Calculated properties

## rhombohedral CaScSe$_{2}$ (space group R$\bar{3}$m)
DFT-PBEsol results
elastic constant C13: 48.48 GPa
elastic constant C33: 113.6 GPa
elastic constant C44: 59.98 GPa
Poisson's ratio (Hill average): 0.236
longitudinal speed of sound in a polycrystal: 5.300 km/s
transverse speed of sound in a polycrystal: 3.117 km/s